Computed values

* an O vacancy near the interface of amorphous La2O3 on amorphous HfO2, 2.2 Å into the amorphous HfO2 from interface 2, at a site bonded to 4 Hf: HSE06 hybrid DFT (remark: one site in one model; a metastable level; the glass itself may hold the carrier; this method missed its lab check; includes rebonding) vertical defect level above the valence band edge of amorphous La2O3, charge state 0 to -1 4.93 eV, lattice relaxation energy following the vertical 0 → -1 transition 0.85 eV, vertical defect level above the valence band edge of amorphous La2O3, charge state -1 to 0 2.94 eV, lattice relaxation energy following the vertical -1 → 0 transition 1.14 eV, mass-weighted displacement ΔQ between charge states 0 and -1 5.5 amu^½ Å
* oxygen vacancy near the a-La2O3/a-SiO2 interface, at a depth of 2.9 Å in amorphous La2O3 from interface 2, 4-fold coordinated by La: HSE06 hybrid DFT (remark: one site in one model; the glass itself may hold the carrier; includes a wider rearrangement of the stack; the carrier is trapped on other atoms nearby; not converged with the cell's size; a lower structure may be missing; this method missed its lab check; includes rebonding) vertical defect level above the valence band edge of amorphous La2O3, charge state +1 to +2 2.72 eV, lattice relaxation energy following the vertical +1 → +2 transition 1.13 eV, mass-weighted displacement ΔQ between charge states +2 and +1 4.5 amu^½ Å